Simulation summary

At the HSE06 ΔSCF level, an added N atom (bonded to 2 O at 1.40 Å and 1 Hf at 2.05 Å; 0.8 Å into the amorphous In2O3 from the interface) at an O vacancy with added NH (charge +4; 1.3 Å into the amorphous In2O3 from the interface) in a stack of non-crystalline HfO2 layer over a non-crystalline In2O3 underlayer (remark: atoms' shifts narrowly missed their lab check; one small model of the interface; includes a wider rearrangement of the stack; atoms move off their sites; the passivant doesn't stay bonded at the defect) shows a N 1s peak position (binding energy, amorphous In2O3 VBM at zero, calibrated to one experimental peak) of 398.34 eV.
According to LAK + Boltzmann transport with a constant mean free path, θ-Ni2Si (space group P63/mmc) (r2SCAN structure) (remark: the same calculation in r2SCAN missed its lab check; the lattice has imaginary phonons at 295 K in one or more functionals) has a Hall carrier concentration n_H at 295 K (from the magnitude of the mean R_H) of 8.31 ×10²² cm⁻³ and a μ_Hall/ℓ (T = 295 K, MFP ℓ in nm) of 0.913 cm2/V·s.
At the transition-state theory on ωB97M-V//r²SCAN+rVV10 level, the reaction OH* + PhCOOH → C7H5O2* + H2O (PhCOOH = benzoic acid) on amorphous SiO2 with 4.1×10¹⁴ OH/cm² (A = 1.45 nm², P = 10 Pa) (remark: r2SCAN+rVV10 missed its lab check on sticking probabilities; an unconfirmed saddle; one patch of a glass that a learned potential made; the slab has a lower form; with estimated vibrations) shows a base-10 logarithm of the per-site net rate in s⁻¹ at 150 °C, assuming no competing reactions of -0.2, a base-10 logarithm of the per-site net rate in s⁻¹ at 250 °C, assuming no competing reactions of 0.5, a base-10 logarithm of the per-site net rate in s⁻¹ at 350 °C, assuming no competing reactions of 0.3 and a base-10 logarithm of the per-site net rate in s⁻¹ at 450 °C, assuming no competing reactions of 0.2.
At the HSE06 on r²SCAN geometries level, F-43m GaAs containing 8.1×10²⁰ cm⁻³ of Ge_As defects (3.7% of As sites) (neutral dopants arranged periodically, fixed undoped r2SCAN cell, without spin-orbit interaction) (remark: not checked against measurements) shows a free-hole-to-acceptor ratio p/N_A of 1 and a calculated undoped host band gap of 1.318 eV.
According to ωB97M-V//ωB97X-D3(BJ), gaseous BCl2(OiPr) (name: dichloro(isopropoxy)borane) (remark: not checked against measurements; the ion is at best metastable; a dipole-bound anion wouldn't show in this basis) has an EA_adiab of -0.39 eV.
According to harmonic transition-state theory on rev-vdW-DF2, the formation of cyclo[CCHCHCHCHCH]* and H* from C6H6* on the (111) surface of Ir (remark: this method missed its lab check on barriers) has a log10 of the forward rate coefficient in s⁻¹ at 200 °C of 2.2, a log10 of the forward rate coefficient in s⁻¹ at 300 °C of 4.2, a log10 of the forward rate coefficient in s⁻¹ at 400 °C of 5.7, a log10 k_b (s⁻¹ per site, unit coverages) at 300 °C of 7.6 and a base-10 logarithm of the reactive sticking coefficient at 300 °C of 0.0.
According to RPBE//rev-vdW-DF2, the reaction MoO2(acac)2* + O* → MoO2(CH3C(O)CHC(CH2)O)(acac)* + OH* on Mo(321) (acac: acetylacetonate) (remark: this method puts whole depositions too far uphill) has a ΔE of reaction with adsorbates at infinite separation of -0.30 eV.
According to hybrid DFT (HSE06), an N atom (bonded to 1 Si at 1.84 Å, 1 Al at 1.91 Å and 2 Ga at 1.98 to 2.06 Å; 5.1 Å from the defect's centre; 0.7 Å into the Al0.25Ga0.75N from the interface at the N face (000-1) of Al0.25Ga0.75N) at an N vacancy (charge +2; spin moment 1 μB; 1.8 Å into the amorphous Si3N4 from the interface at the N face (000-1) of Al0.25Ga0.75N) in a stack of Si3N4/Al0.25Ga0.75N system (polar Al0.25Ga0.75N orientations) (remark: one small model of the interface) has an IAO atomic charge of nitrogen in the electronic ground state of -0.95 e.
At the ωB97M-V//ωB97X-D3(BJ) level, the gas-phase ion-pair formation e⁻ + Te(NH2)(NEtMe) → Te(NEtMe)⁺ + NH2⁻ + e⁻ (remark: not checked against measurements; a ground state's spin is unsure; spin-contaminated) shows a thermochemical threshold at 0 K of 8.95 eV.
At the HSE06 on r²SCAN geometries level, an In atom (bonded to 6 O; to 5 O without the defect; 3.56 Å from the defect) at an O vacancy (charge +2; the missing O was bonded to 1 In and 2 Ga; nearest metals Ga at 2.0 Å, Ga at 2.1 Å, In at 2.2 Å, Ga at 3.2 Å and In at 3.2 Å) in amorphous oxide of In and Ga in the atomic ratio 3:1 (remark: such values missed their lab check, which had only other elements; a learned potential made the glass) shows a C_Q(¹¹⁵In) of 321 MHz.
According to HSE06-D3(BJ)//r²SCAN+rVV10, the reaction Ti* + F* + HCl(g) → TiCl* + HF(g) at a top Ti atom (originally bonded to 4 O and 2 F) on fluorinated anatase TiO2 (101) slab with 10.3 F atoms per square nanometre (lateral cell area of 1.16 nm²) (remark: not checked against measurements) has a ligand uptake energy (negative = exothermic) of 0.09 eV.
According to harmonic transition-state theory on optB88-vdW//rev-vdW-DF2, dissociation of adsorbed SiHI into SiI* and H* on Si-terminated Mo3Si(110) (remark: the same calculation in rev-vdW-DF2 missed its lab check on barriers) has a log10 of the forward rate coefficient in s⁻¹ at 200 °C of 9.2, a log10 of the forward rate coefficient in s⁻¹ at 300 °C of 9.8 and a log10 of the forward rate coefficient in s⁻¹ at 400 °C of 10.3.